Calculated properties

cubic YPt$_{2}$ (space group Fd$\bar{3}$m, No. 227) was studied in r2SCAN, where its optical dielectric constant (real part, 633 nm) equals 13 and its Im(ε) at 633 nm equals 36. Sc3VO7 (space group C2221) was studied in r2SCAN, where its density equals 4.12 g/cm3. Within r2SCAN+U shifted to the HSE06 gap, monoclinic BiNiF$_{5}$ (space group C2/c, No. 15) is found to have an index of refraction for c-polarized light (589 nm) of 1.65, a real part of the refractive index for E ∥ b at 589 nm of 1.65 and a refractive index along a* (λ = 589 nm) of 1.69. monoclinic SrCuAlSe$_{3}$ (space group P2$_{1}$/m, No. 11) was studied in r2SCAN, where its C46 equals 1.6 GPa. Within r2SCAN, monoclinic Sr$_{2}$PdSn$_{3}$ (space group Cm, No. 8) is found to have an optical dielectric constant (real part, 633 nm) of 3.7 and an Im(ε) at 633 nm of 22. triclinic C$_{26}$H$_{34}$N$_{4}$O$_{6}$S$_{2}$ (space group P$\bar{1}$, No. 2) was studied in r2SCAN+rVV10, where its energy separation between the two highest valence bands equals 0.02 eV. Within r2SCAN+rVV10, orthorhombic InAsS$_{3}$ (space group Pnma, No. 62) is found to have a rigidity modulus of 15.0 GPa, a modulus of elasticity of 38.2 GPa, a lateral contraction ratio ν of 0.27, a density of 4.11 g/cm3, a bulk modulus of elasticity of 21.9 GPa and an elastic anisotropy (universal index) of 2.5. Within r2SCAN+U+rVV10, RbNiAsCl6 (space group P312) is found to have a closest Ni–Cl contact distance of 2.41 Å, a closest As–Cl contact distance of 2.50 Å and a closest Rb–Cl contact distance of 3.23 Å. tetragonal Ba$_{2}$Zn$_{3}$Sb$_{2}$O$_{2}$ (space group I4/mmm, No. 139) was studied in r2SCAN, where its C11 equals 122 GPa, its C12 equals 52.5 GPa, its C13 equals 36.7 GPa, its C33 equals 69.6 GPa, its C44 equals 21.8 GPa and its C66 equals 48.4 GPa. Within r2SCAN+U+rVV10, K2LiCrBr6 (space group P-3m1) is found to have a density of 3.60 g/cm3. monoclinic Pd$_{2}$RhTe$_{6}$ (space group C2/m, No. 12) was studied in r2SCAN+rVV10, where its L* equals 81, its CIE a* equals 1, its CIELAB b* equals 2 and its CIE 1976 a,b chroma equals 2. Within r2SCAN, tetragonal Ca$_{2}$Pt$_{4}$CuSn$_{3}$ (space group P$\bar{4}$m2, No. 115) is found to have an atomic volume of 20.8 A^3/atom.